Calculated properties

With r2SCAN meta-GGA, we obtain for B2 Ir2 Nb1 in Cc (elements: Ir and Nb) a lowest Ir–Nb antisite pair formation energy of 2.13 eV.